First-principles data

rev-vdW-DF2 predicts that a substitutional Ge impurity at a lattice site 4.7 Å beneath the (111) surface of Al (remark: this method missed its lab check on pure metals) has an energy to replace one aluminum atom with germanium using the elemental solids as reservoirs of 0.40 eV.
rev-vdW-DF2 predicts that a substitutional Ti impurity at a lattice site 4.4 Å beneath the (110) surface of W (remark: this method missed its lab check on pure metals) has an energy to replace one tungsten atom with titanium using the elemental solids as reservoirs of -0.87 eV.
BEEF-vdW on rescaled rev-vdW-DF2 geometries gives Ta in place of one Pt atom 4.0 Å below the Si-terminated PtSi(011) surface (axes b < a < c) (remark: the same calculation in rev-vdW-DF2 missed its lab check on pure metals) an energy to replace one platinum atom with tantalum using the elemental solids as reservoirs of 1.07 eV.
RPBE on rescaled rev-vdW-DF2 geometries predicts that substitutional Ni at a top-layer Al site of the Al-terminated Al₃Ti(110) surface (remark: the same calculation in rev-vdW-DF2 missed its lab check on pure metals) has an E_f(Ni_Al) referenced to solid Al and FM bulk Ni of 0.45 eV and a segregation energy relative to the equivalent site 5.4 Å below the surface (negative if this site is favored) of 0.05 eV.
BEEF-vdW on rescaled rev-vdW-DF2 geometries predicts that a substitutional Si impurity at a lattice site 4.6 Å beneath the (111) surface of Pt (remark: the same calculation in rev-vdW-DF2 missed its lab check on pure metals) has an energy to replace one platinum atom with silicon using the elemental solids as reservoirs of -1.28 eV.
RPBE on rescaled rev-vdW-DF2 geometries gives Ta in place of one Si atom 0.6 Å below the Ni-terminated δ-Ni2Si(100) surface (axes b < a < c) (remark: the same calculation in rev-vdW-DF2 missed its lab check on pure metals; the clean slab may be magnetic) an energy to replace one silicon atom with tantalum using the elemental solids as reservoirs of 1.65 eV.
BEEF-vdW on rescaled rev-vdW-DF2 geometries predicts that substitutional Mn at a lattice site 4.0 Å below the stepped Mo(321) surface (remark: the same calculation in rev-vdW-DF2 missed its lab check on pure metals; its moment differs between functionals, so its structure may too) has a substitution energy relative to an isolated Mn atom and bulk Mo of -2.87 eV.
RPBE on rescaled rev-vdW-DF2 geometries predicts that Al-terminated γ-TiAl(110) with one Ti atom replaced by Mo at a depth of 1.3 Å (indices of the four-atom cell) (remark: the same calculation in rev-vdW-DF2 missed its lab check on pure metals) has an energy to replace one titanium atom with molybdenum using the elemental solids as reservoirs of 0.31 eV and a segregation energy relative to the equivalent site 4.2 Å below the surface (negative if this site is favored) of 0.02 eV.
PBEsol on r²SCAN geometries predicts that Ir substituted at the Ta position in non-crystalline Ru₃₇Ta₃₇N₂₆ (mean over sites) (remark: not checked against measurements; a learned potential made the glass; only 2 sites gave a value) has an E_f of the substitutional defect relative to bulk Ir and bulk Ta of 1.88 eV.
BEEF-vdW on rescaled rev-vdW-DF2 geometries predicts that substitutional Al at the Ti site 1.0 Å below the Si-terminated C54-TiSi₂(111) surface (axes a < b < c) (remark: the same calculation in rev-vdW-DF2 missed its lab check on pure metals; the clean surface is partly reconstructed) has an energy to replace one titanium atom with aluminum using the elemental solids as reservoirs of 1.85 eV and a segregation energy relative to the equivalent site 4.7 Å below the surface (negative if this site is favored) of -1.08 eV.
RPBE on r²SCAN geometries gives Mo substituted at the Ir position in non-crystalline Ir₄₅Ta₅₅ (mean over sites) (remark: not checked against measurements; a learned potential made the glass; only 2 sites gave a value) an E_f of the substitutional defect relative to bulk Mo and bulk Ir of 1.11 eV.
BEEF-vdW on rescaled rev-vdW-DF2 geometries predicts that substitutional W at a top-layer Si site of the Si-terminated NiSi₂(111) surface (W relaxes off the site) (remark: the same calculation in rev-vdW-DF2 missed its lab check on pure metals) has an energy to replace one silicon atom with tungsten using the elemental solids as reservoirs of 0.88 eV and a segregation energy relative to the equivalent site 4.6 Å below the surface (negative if this site is favored) of -0.40 eV.
RPBE on rescaled rev-vdW-DF2 geometries predicts that Cu-substituted NbSi₂(101̄2) (Si-terminated, one Si → Cu, site depth 4.1 Å) (remark: the same calculation in rev-vdW-DF2 missed its lab check on pure metals) has an energy to replace one silicon atom with copper using the elemental solids as reservoirs of 1.48 eV.
BEEF-vdW on rescaled rev-vdW-DF2 geometries gives tin replacing one aluminum atom in the outermost layer of the (110) surface of NiAl terminated by aluminum and nickel (remark: the same calculation in rev-vdW-DF2 missed its lab check on pure metals) a substitution energy referenced to solid α-Sn and solid Al of 0.03 eV and a segregation energy relative to the equivalent site 4.2 Å below the surface (negative if this site is favored) of -1.65 eV.
RPBE on rescaled rev-vdW-DF2 geometries predicts that O in place of one Ir atom in the top plane of the Ir(111) surface (O relaxes off the site) (remark: the same calculation in rev-vdW-DF2 missed its lab check on pure metals) has an incorporation energy of O in place of Ir (vs. gaseous H₂O less H₂ for O, crystalline Ir for the removed atom) of 2.06 eV and a segregation energy relative to the equivalent site 4.4 Å below the surface (negative if this site is favored) of -2.37 eV.
PBEsol on r²SCAN geometries gives Al substituted at the Ta position in non-crystalline Ta₅₀N₃₂O₁₈ (mean over sites) (remark: not checked against measurements; a learned potential made the glass) an E_f of the substitutional defect relative to bulk Al and bulk Ta of 0.32 eV.
rev-vdW-DF2 gives platinum replacing one aluminum atom in the outermost layer of the (110) surface of RuAl terminated by aluminum and ruthenium (remark: this method missed its lab check on pure metals) an energy to replace one aluminum atom with platinum using the elemental solids as reservoirs of 1.42 eV and a segregation energy relative to the equivalent site 4.2 Å below the surface (negative if this site is favored) of -0.29 eV.
r²SCAN+rVV10 on rescaled rev-vdW-DF2 geometries predicts that a substitutional Ni impurity at a lattice site 4.1 Å beneath the (111) surface of Cu (remark: the same calculation in rev-vdW-DF2 missed its lab check on pure metals) has an E_f(Ni_Cu) referenced to solid Cu and FM bulk Ni of -0.01 eV.
BEEF-vdW on rescaled rev-vdW-DF2 geometries gives Pt substituting for one Mo atom at a depth of 0.6 Å in Si-terminated Mo₃Si(110) (remark: the same calculation in rev-vdW-DF2 missed its lab check on pure metals) an energy to replace one molybdenum atom with platinum using the elemental solids as reservoirs of -0.31 eV and a segregation energy relative to the equivalent site 4.1 Å below the surface (negative if this site is favored) of -1.44 eV.
r²SCAN+rVV10 on rescaled rev-vdW-DF2 geometries predicts that a substitutional Zn impurity at a lattice site 3.7 Å beneath the (100) surface of Rh (remark: the same calculation in rev-vdW-DF2 missed its lab check on pure metals) has an energy to replace one rhodium atom with zinc using the elemental solids as reservoirs of -0.43 eV.
BEEF-vdW on rescaled rev-vdW-DF2 geometries predicts that Ta substituting for one Co atom at a depth of 3.8 Å in Si-terminated CoSi₂(111) (Ta relaxes off the site) (remark: the same calculation in rev-vdW-DF2 missed its lab check on pure metals; the thin clean slab is slightly more stable with its upper planes slid) has a Ta_Co defect formation energy (μ_Ta from solid Ta, μ_Co from ferromagnetic bulk Co) of 2.20 eV.
RPBE on rescaled rev-vdW-DF2 geometries gives substitutional O at the Si site 0.6 Å below the Co/Si-terminated CoSi(100) surface (O relaxes off the site) (remark: the same calculation in rev-vdW-DF2 missed its lab check on pure metals; the clean slab may be magnetic) an incorporation energy of O in place of Si (vs. gaseous H₂O less H₂ for O, crystalline Si for the removed atom) of 2.07 eV.
rev-vdW-DF2 gives B in place of one Si atom in the top plane of the Ru/Si-terminated CsCl-type RuSi(110) surface (remark: this method missed its lab check on pure metals) a formation energy of substitutional B at the Si site relative to BH₃(g) − 3/2 H₂(g) and Si(s) of 1.09 eV and a segregation energy relative to the equivalent site 4.2 Å below the surface (negative if this site is favored) of 0.50 eV.
RPBE on rescaled rev-vdW-DF2 geometries gives Cu in place of one Mo atom 4.6 Å below the Si-terminated hexagonal MoSi2(10-11) surface (remark: the same calculation in rev-vdW-DF2 missed its lab check on pure metals) an energy to replace one molybdenum atom with copper using the elemental solids as reservoirs of 2.71 eV.